## Rh₅Ir₃ [#25]
r²SCAN results
interband contribution to ε_2 at 3 eV: 16
interband contribution to ε_2 at 5 eV: 3.9

## HoNiSb2 [P4/nmm]
r²SCAN results
interband contribution to ε_2 at 0.5 eV: 99
interband contribution to ε_2 at 0.75 eV: 54
interband contribution to ε_2 at 1 eV: 30
interband contribution to ε_2 at 1.25 eV: 23
interband contribution to ε_2 at 1.5 eV: 14
interband contribution to ε_2 at 2 eV: 8.4

## IrGa [C2/m]
r²SCAN results
interband contribution to ε_2 at 3 eV: 12
interband contribution to ε_2 at 5 eV: 9.3

## LaZnIn₃ [#107]
r²SCAN results
interband contribution to ε_2 at 0.5 eV: 74
interband contribution to ε_2 at 0.75 eV: 54
interband contribution to ε_2 at 1 eV: 50
interband contribution to ε_2 at 1.25 eV: 39
interband contribution to ε_2 at 1.5 eV: 31
interband contribution to ε_2 at 2 eV: 28

## PtAlSe4 [P2/m]
r2SCAN+rVV10 results
interband contribution to ε_2 at 3 eV: 9.4
interband contribution to ε_2 at 5 eV: 5.1

## Pd4BiSb [C2/m]
r²SCAN results
interband contribution to ε_2 at 0.5 eV: 69
interband contribution to ε_2 at 0.75 eV: 33
interband contribution to ε_2 at 1 eV: 21
interband contribution to ε_2 at 1.25 eV: 19
interband contribution to ε_2 at 1.5 eV: 16
interband contribution to ε_2 at 2 eV: 14

## LaSc2Pd2 [I4/mmm]
r²SCAN results
interband contribution to ε_2 at 0.5 eV: 61
interband contribution to ε_2 at 0.75 eV: 51
interband contribution to ε_2 at 1 eV: 33
interband contribution to ε_2 at 1.25 eV: 33
interband contribution to ε_2 at 1.5 eV: 20
interband contribution to ε_2 at 2 eV: 14

## Mg₃TiRh₄ [#166]
r²SCAN results
interband contribution to ε_2 at 0.5 eV: 49
interband contribution to ε_2 at 0.75 eV: 47
interband contribution to ε_2 at 1 eV: 16
interband contribution to ε_2 at 1.25 eV: 17
interband contribution to ε_2 at 1.5 eV: 20
interband contribution to ε_2 at 2 eV: 21

## SrMgAgAu [#160]
r²SCAN results
interband contribution to ε_2 at 3 eV: 3.5
interband contribution to ε_2 at 5 eV: 3.4

## Sc3Ni7Zn2 [R-3m]
r²SCAN results
interband contribution to ε_2 at 0.5 eV: 129
interband contribution to ε_2 at 0.75 eV: 82
interband contribution to ε_2 at 1 eV: 49
interband contribution to ε_2 at 1.25 eV: 36
interband contribution to ε_2 at 1.5 eV: 35
interband contribution to ε_2 at 2 eV: 17

## ScCuGa₅ [#123]
r²SCAN results
interband contribution to ε_2 at 0.5 eV: 76
interband contribution to ε_2 at 0.75 eV: 57
interband contribution to ε_2 at 1 eV: 45
interband contribution to ε_2 at 1.25 eV: 30
interband contribution to ε_2 at 1.5 eV: 31
interband contribution to ε_2 at 2 eV: 31

## Ta2V [Cmcm]
r²SCAN results
interband contribution to ε_2 at 0.5 eV: 64
interband contribution to ε_2 at 0.75 eV: 51
interband contribution to ε_2 at 1 eV: 47
interband contribution to ε_2 at 1.25 eV: 45
interband contribution to ε_2 at 1.5 eV: 42
interband contribution to ε_2 at 2 eV: 36